alpha-gallium oxide, lanthanum-for-gallium substitution, charge state 0, optimized geometry with off-center La, 1E20 defects/cc, directional average by HSE06 (partly with r2SCAN force constants) + T-matrix and Boltzmann transport (remark: the same calculation in r2SCAN missed its lab check; the change in the bonds probably reaches beyond the atoms calculated) → k$_{L}$ (T = 200 K) 18.6 W m⁻¹ K⁻¹, k$_{L}$ (T = 400 K) 9.18 W m⁻¹ K⁻¹, k$_{L}$ (T = 600 K) 6.30 W m⁻¹ K⁻¹
zinc-blende gallium arsenide (space group F$\bar{4}$3m), platinum-for-gallium substitution, 1E20 defects/cc, defect charge +1, free-carrier scattering off by r2SCAN + T-matrix and Boltzmann transport (remark: this method missed its lab check on dopants that give free carriers; the defect's scattering is probably a little low; rough, as its electronic state depends on the k-points; rough, as its distortion may be an artifact of one k-point; sensitive to a small gap between the defect's levels) → k$_{L}$ (T = 200 K) 16.1 W m⁻¹ K⁻¹, k$_{L}$ (T = 400 K) 11.0 W m⁻¹ K⁻¹, k$_{L}$ (T = 600 K) 8.41 W m⁻¹ K⁻¹